DFT results

Crystal & Symmetry & Case & Functional & Remark & Result \\
\hline
InAl$_5$N$_4$As$_2$ & R3, no. 146 & ε$_{biax}$ = +2.4% in the (0001) plane & r2SCAN & - & unit cell dimension a 6.161 Å; cell parameter along the c axis 17.88 Å; mass per unit volume 3.862 g/cm^3; average nearest-neighbor distance 2.008 Å; shortest N nearest-neighbour distance 1.853 Å; longest N bond length in the first coordination shell 1.964 Å \\
Y$_2$NiZn & P4/mmm, no. 123 & - & LDA (VWN)+SOC & doubtful & mean magnitude of the group velocity on the Fermi surface 4.167 10⁵ m/s \\